Calculated properties

When rhombohedral Ba₄La₃YTe₈ [R3̄m] is calculated with r2SCAN+rVV10, the calculated E_g (with SOC) is 0.00 eV.
When orthorhombic Sr₃IrZn₂ [Pnma] is calculated with r²SCAN, the calculated E_g (with SOC) is 0.00 eV.
We ran r²SCAN on orthorhombic Ta₆Mn₅Ru [Immm] and found that its calculated E_g (with SOC) is 0.00 eV.
When Sc12Co5Bi [Immm] is calculated with r²SCAN, the calculated E_g (with SOC) is 0.00 eV.
When monoclinic RhGeTe₄ [C2/m] is calculated with r2SCAN+rVV10, the calculated E_g (with SOC) is 0.00 eV.
We ran r²SCAN on tetragonal FePd₉Te₂ [P4/mmm] and found that its calculated E_g (with SOC) is 0.00 eV.
We ran r²SCAN on antiperovskite Ca₃AuN and found that its calculated E_g (with SOC) is 0.00 eV.
When trigonal Pu₂AsCl₂ [P3̄m1] is calculated with r2SCAN+rVV10, the calculated E_g (with SOC) is 0.00 eV.